amorphous InGaZnO4 quenched at 3 K/ps, Zn atom (with a share of the trapped electrons; neighbours O at 2.07, 2.12 and 2.16 Å; nearest metal Ga at 2.61 Å; 1.68 Å from the defect) at an O vacancy holding one H (charge -1; as H on metal; the missing O was bonded to 2 Ga and 1 Zn; nearest metals Ga at 1.6 Å, Zn at 1.7 Å, Ga at 2.1 Å, Ga at 3.1 Å and Zn at 3.5 Å) by LAK ΔSCF on r2SCAN geometries (remark: not checked against measurements; a learned potential made the glass; it may ionize in a larger cell; metals trap two of the electrons, and in HSE06 such forms are almost never as stable as charge +1; without the cell's charged background, about 0.2 eV higher per unit of positive charge) -> Zn 2p XPS binding energy shift vs. the mean over Zn atoms in the defect-free film 0.06 eV